DFT results

According to RPBE, the (1 1 1) fcc Au surface (slab: large) has an E_ads(H) from RPBE of 0.30 eV, an E_ads(Cl) from RPBE of 0.18 eV and a hydrogen adsorption energy minus chlorine adsorption energy calculated with the RPBE functional of 0.12 eV. According to RPBE, the (0001) InHf₄N₃ surface [P6₃/mmc] has an E_ads(H) from RPBE of -1.16 eV. According to RPBE, the (01-12) surface of Hf3Zr5N8 [R-3m] has an E_ads(H) from RPBE of -0.25 eV, an E_ads(N) from RPBE of 0.64 eV and a hydrogen adsorption energy minus nitrogen adsorption energy calculated with the RPBE functional of -0.894 eV. At the RPBE level, the (1 1 4) Mn₅Ga₂Sn surface [I4/mmm] shows an E_ads(H) from RPBE of -0.56 eV, an E_ads(N) from RPBE of -0.62 eV and a hydrogen adsorption energy minus nitrogen adsorption energy calculated with the RPBE functional of 0.058 eV.